Simulation summary

formula, space group, case, functional, remark, result
bare TiN(100) versus amorphous SiO2 with 4.1 OH per nm², -, "initial uptake of WF6 after the inhibitor butanethiol (100 Pa; a layer with a one-molecule gap in each cell wherever it stays), precursor at 10 Pa", transition-state theory on rev-vdW-DF2//r2SCAN+rVV10 (no better than guessing on published processes), "this method missed its lab check on sticking probabilities; first steps on ideal surfaces, not a film's selectivity; one patch of a glass that a learned potential made; the limits are for a further step that takes 1 s or no time; the slab has a lower form; this approach missed its lab check on selectivity; uptake on TiN(100) is rough", "lower limit of log10 of the uptake rate on TiN(100) over that on SiO2 at 250 °C -0.4; lower limit of log10 of the uptake rate on TiN(100) over that on SiO2 at 400 °C -3.2; lower limit of log10 of the uptake rate on TiN(100) over that on SiO2 at 550 °C -5.0; upper estimate of the log10 relative uptake rate, TiN (100) versus SiO2, at 250 °C 4.5; upper estimate of the log10 relative uptake rate, TiN (100) versus SiO2, at 400 °C 3.8; upper estimate of the log10 relative uptake rate, TiN (100) versus SiO2, at 550 °C 3.4"
aluminum antimonide, F-43m, "coherent (111) twin boundary, rotational twin, 3% compressive strain normal to the plane, including the work against the corresponding constant stress", HSE06 on r2SCAN geometries, not checked against measurements, fault energy per unit area 17.7 mJ/m²
a free-standing (001) film of 12 cation layers cut from polar orthorhombic (Pca21) HfO2, -, "polar axis c, with 2 H2O taken up on each face and 1 × (H⁺ taken off on the positive face and H⁺ added on the negative face) per 26 Å² cell", r2SCAN+rVV10, the same calculation in HSE06 missed its lab check; sensitive to the arrangement of H; the k-mesh can miss a band edge, ionization energy from the bulk VBM at the positive polar surface 6.34 eV; ionisation potential from the bulk valence band maximum at the negatively polarised face 5.03 eV
gaseous SiF(OH)2, -, name: fluorodihydroxosilicon, ωB97M-V//ωB97X-D3(BJ), -, Si(3s) character of the hole left by vertical ionisation 34 %; Si(3p) character of the hole left by vertical ionisation 29 %; O(2p) character of the hole left by vertical ionisation 22 %; F(2p) character of the hole left by vertical ionisation 7 %; fraction of the vertically ionized orbital outside the occupied free-atom shells 7 %; RMS radius of the vertically ionized orbital 1.6 Å